At the scalar-relativistic r²SCAN level, an isolated neutral Ca–Tl atom pair (lowest state identified, spin-unrestricted SCF) shows a number of unpaired electrons (n_α − n_β) at r = 0.7 Å of 3, a number of unpaired electrons (n_α − n_β) at r = 0.8 Å of 3, a number of unpaired electrons (n_α − n_β) at r = 0.9 Å of 1, a number of unpaired electrons (n_α − n_β) at r = 1 Å of 1, a number of unpaired electrons (n_α − n_β) at r = 1.1 Å of 1 and a number of unpaired electrons (n_α − n_β) at r = 1.2 Å of 1. According to scalar-relativistic r²SCAN, an isolated pair of neutral V and Br atoms (lowest electronic state found, spin-unrestricted) has a number of unpaired electrons (n_α − n_β) at r = 0.6 Å of 0.00, a number of unpaired electrons (n_α − n_β) at r = 0.7 Å of 2, a number of unpaired electrons (n_α − n_β) at r = 0.8 Å of 2, a number of unpaired electrons (n_α − n_β) at r = 0.9 Å of 2, a number of unpaired electrons (n_α − n_β) at r = 1 Å of 4 and a number of unpaired electrons (n_α − n_β) at r = 1.1 Å of 6.